Calculated properties

Calculations on the reaction MeSO3H → CH3O3S* + H* (by C-H scission; MeSO3H = methanesulfonic acid) on pristine W(110) (1.13 nm² cell) with optB88-vdW//r2SCAN+rVV10 (remark: r2SCAN+rVV10 missed its lab check on barriers; a lower path may exist; a lower, reacted state exists) yield an activation barrier from the adsorbed state of 0.68 eV. Calculations on the reaction PH3(g) → PH2* + H* (dissociative adsorption; PH2 goes to the Ge atom and H to the Sn atom) at the two atoms of one dimer (bare Ge and bare Sn) on Ge(001)-(2×1):H surface, apart from the reacting sites (2.56 nm² cell) with rev-vdW-DF2//r2SCAN+rVV10 (remark: r2SCAN+rVV10 missed its lab check on barriers) yield an activation energy from the adsorbed state of 1.03 eV, a saddle-point energy relative to the separated reactants of 0.19 eV and a ΔE‡_rev of 1.16 eV.